{"formula": "TiAl", "sg": "Pmma", "case": "(010) surface, 5.8 Å film", "observed": "bulk TiAl (phase not stated): band gap 0 eV (metallic, no gap)", "xc": "hybrid DFT (HSE06)", "theoretical VBM–CBM gap [eV]": 0.00}
{"formula": "lanthanum iridium germanide (LaIr₂Ge₂)", "sg": "P4/nmm", "case": "(100) surface, 8.5 Å film", "xc": "hybrid DFT (HSE06)", "remark": "doubtful: it includes the strain energy of another functional's geometry", "surface energy γ [J/m2]": 1.43}
{"formula": "intermetallic Rh₇Ni", "sg": "Fm3̄m", "case": "neutral nickel vacancy, 32-atom cell", "xc": "DFT-LDA", "N(E) within ~0.4 eV of E_F [states/eV per atom]": 1.552}
{"formula": "indium manganese zirconium sulfide (In₂MnZr₂S₆)", "sg": "C2/m", "case": "lead at the indium position, 1 in 6", "xc": "DFT-LDA", "remark": "not the ground state; doubtful: it includes the strain energy of another functional's geometry", "substitution energy E_sub [eV]": 0.06}
{"formula": "H-phase AlNTi₂", "case": "gallium at the aluminum position, 1 in 8", "xc": "HISS", "N(E) within ~0.4 eV of E_F [states/eV per atom]": 0.322}
{"formula": "intermetallic W₅Ir₄Ni(110) slab", "sg": "P4/mmm", "case": "3.9 Å film", "xc": "DFT (PBEsol)", "surface energy γ [J/m2]": 3.46}
{"formula": "yttrium scandium telluride (YSc₃Te₈)", "sg": "C2", "xc": "DFT (r2SCAN)", "theoretical VBM–CBM gap [eV]": 0.00}
{"formula": "intermetallic Sc₃IrGa₃", "sg": "C2/m", "case": "mercury at the gallium position (next to 1 Ga and 3 Ir), 1 in 18", "xc": "MS0", "remark": "doubtful: it includes the strain energy of another functional's geometry", "substitution energy E_sub [eV]": 1.08}
{"formula": "intermetallic RhPd(101̄0) slab", "sg": "P3̄m1", "case": "9.4 Å film", "xc": "hybrid DFT (HSE06)", "remark": "doubtful: it includes the strain energy of another functional's geometry", "surface energy γ [J/m2]": 1.58}
{"formula": "CaGe₂NiSi", "sg": "I4mm", "xc": "MACE-MPA-0 (machine-learned potential)", "G_H [GPa]": 33.05, "Young's modulus (Voigt–Reuss–Hill average) [GPa]": 87.04, "single-crystal elastic constant C11 [GPa]": 112.6, "single-crystal elastic constant C12 [GPa]": 51.81, "single-crystal elastic constant C13 [GPa]": 61.78, "single-crystal elastic constant C33 [GPa]": 145.8}
{"formula": "NpN", "sg": "Fm-3m", "observed": "band gap 0 eV (NaCl type, metallic, no gap)", "xc": "HISS", "theoretical VBM–CBM gap [eV]": 0.00}
{"formula": "thortveitite-type Ge₂O₇Sc₂", "sg": "C2/m", "case": "copper at the germanium position, 16.7% Cu", "xc": "DFT (PBEsol)", "theoretical maximum bandgap in the neighbourhood of the Fermi energy [eV]": 3.042, "theoretical E_gap (HOMO-LUMO) [eV]": 0.256}
{"formula": "Al₃As₂P", "sg": "Pm", "case": "neutral phosphorus-on-aluminum antisite (site 3 of 6), 48-atom cell", "xc": "optB86b-vdW", "theoretical maximum bandgap in the neighbourhood of the Fermi energy [eV]": 0.792, "theoretical E_gap (HOMO-LUMO) [eV]": 0.224}
{"formula": "Cu₂GeS₂Te₂Zn", "sg": "P1", "xc": "PET-OMAD-S (machine-learned potential)", "volume per atom [A^3/atom]": 22.0}
{"formula": "intermetallic CaRhBi(010) slab", "sg": "Pnma", "case": "4.7 Å film", "xc": "rev-vdW-DF2", "N(E) within ~0.2 eV of E_F [states/eV per atom]": 0.601}
{"formula": "Pb4GeTe5", "sg": "I4", "case": "(110) surface, 7.1 Å film", "xc": "rev-vdW-DF2", "E_vac − E_CBM [eV]": 3.50}
{"formula": "zirconium platinum germanide (Zr₂PtGe)", "sg": "P2₁/m", "case": "(010) surface, 5.9 Å film", "xc": "DFT-LDA", "work function Φ [eV]": 3.64}
{"formula": "iron boride (FeB)", "sg": "Pnma", "case": "(001) surface, 4.0 Å film", "xc": "WC", "remark": "doubtful: it includes the strain energy of another functional's geometry", "surface energy γ [J/m2]": 3.08}
{"formula": "CdHg₃S₂Se₂", "sg": "Amm2", "xc": "PET-MAD-S 1.6 (machine-learned potential)", "θ_D from elastic constants [K]": 153.7}
{"formula": "titanium zinc indium nitride (Ti₄ZnInN₂)", "sg": "P6̄m2", "case": "neutral titanium interstitial, 32-atom cell, from the pure elements", "xc": "OFR2", "remark": "doubtful: it includes the strain energy of another functional's geometry", "E_form [eV]": 0.70}
{"formula": "barium yttrium antimonide (Ba₃YSb₃)", "sg": "C2/c", "case": "neutral antimony vacancy (next to 6 Ba and 1 Y), 28-atom cell, from the pure elements", "xc": "PET-MAD-S 1.6 (machine-learned potential)", "E_form [eV]": 3.60}
{"formula": "intermetallic MgZrZn₂", "case": "(110)-oriented film, about 9 Å thick, with Li for the outermost Mg", "xc": "DFT (PBEsol)", "N(E) within ~0.2 eV of E_F [states/eV per atom]": 0.643}
{"formula": "Ca3HfTi2Ir3Ga3", "sg": "Imm2", "xc": "vdW-DF", "remark": "doubtful: it includes the strain energy of another functional's geometry", "ΔH_mix relative to CaTiIrGa (F4̄3m) and CaHfIrGa (F4̄3m) [meV atom⁻¹]": -1.266}
{"formula": "Al₂Cu₂FeHf₂Pd", "sg": "Pmm2", "case": "neutral copper-on-hafnium antisite, 32-atom cell, from the pure elements", "xc": "DFT (PBEsol)", "E_form [eV]": 1.47}
{"formula": "intermetallic Cr₂MoCo₅", "sg": "Cmmm", "xc": "DFT (r2SCAN)", "average distance from Mo to its 12 nearest neighbors [Å]": 2.540}
{"formula": "Al₂NP", "sg": "R3m", "case": "neutral phosphorus vacancy, 52-atom cell", "xc": "r²SCAN+D3(BJ)", "avg. 1NN radial relaxation around the defect (+ outward, − inward) [Å]": -0.218, "largest atomic shift in the host crystal [Å]": 0.363}
{"formula": "4H-CSi", "sg": "P6₃mc", "case": "arsenic at the carbon position (site 2 of 2), 25% As", "xc": "DFT (r2SCAN)", "theoretical E_gap (HOMO-LUMO) [eV]": 0.000}
{"formula": "intermetallic Y₅Ru₂Au", "sg": "Fmmm", "xc": "optB86b-vdW", "N(E) within ~0.4 eV of E_F [states/eV per atom]": 0.815}
{"formula": "CaMgY2", "sg": "P4mm", "case": "neutral Y vacancy (next to 4 Ca and 8 Y), 32-atom cell, from the pure elements", "xc": "PET-OMat-S (machine-learned potential)", "E_form [eV]": 1.58}
{"formula": "hafnium titanium platinum selenide (HfTiPt₂Se₈)", "sg": "C2", "case": "nanosheet, 1 layer", "xc": "r²SCAN+D3(BJ)", "remark": "doubtful: the result may have an error that comes from the set-up or the analysis", "E_vac − E_VBM [eV]": 5.71}
{"formula": "magnesium mercury selenide (MgHgSe₂)", "sg": "Cm", "xc": "DD-r²SCANH", "theoretical VBM–CBM gap [eV]": 1.68}
{"formula": "intermetallic Mg₂InBi", "sg": "Pmmn", "case": "mercury at the indium position, 1 in 8", "xc": "DFT (r2SCAN)", "remark": "doubtful: the cells may differ in a second way, such as a distortion that only some of them made, so their differences needn't come from the stated change", "a [Å]": 5.319, "cell length b [Å]": 7.136, "unit-cell parameter c [Å]": 5.274, "⟨d⟩ from the doped site to its 12 NNs [Å]": 3.302}